| compound | symmetry | system | functional | calculated band-gap energy [eV] |
|---|---|---|---|---|
| monoclinic ZrSn₂S₄Se₂ | Cm, #8 | (010) biaxial strain, ε_∥ = +1.5%, ε_⊥ = 0 | r2SCAN50 | 3.31 |